First-principles data

| Crystal | Symmetry | Functional | Result |
|---|---|---|---|
| Ag2GeSe2S | Cmc21 | r2SCAN+rVV10 | ECS flatness 1.42; relative area of the most exposed facet family in the Wulff construction 38 %; Wulff-averaged surface energy 0.345 J/m^2; formation energy E_f of 5 nm NPs -0.154 eV atom⁻¹ |
| Ag2GeS3 | Cmc21 | r2SCAN+rVV10 | ECS flatness 1.347; relative area of the most exposed facet family in the Wulff construction 36 %; Wulff-averaged surface energy 0.41 J/m^2 |
| Ca3V2O7 | Cmc21 | r²SCAN | ECS flatness 1.06; relative area of the most exposed facet family in the Wulff construction 29 %; Wulff-averaged surface energy 1.06 J/m^2 |
| Ba3La4O9 | R3 | r²SCAN | ECS flatness 1.04 |
| Sr6Y2Al4O15 | C2 | r²SCAN | ECS flatness 1.136; Wulff-averaged surface energy 1.27 J/m^2 |
| ZnAlSbTe | R3m | r2SCAN+rVV10 | ECS flatness 1 |
| CdGa4As4S | R3m | r2SCAN+rVV10 | ECS flatness 1; Wulff-averaged surface energy 0.80 J/m^2 |
| LiNbO3-type ZnSnO3 | R3c | r2SCAN+rVV10 | ECS flatness 1.037 |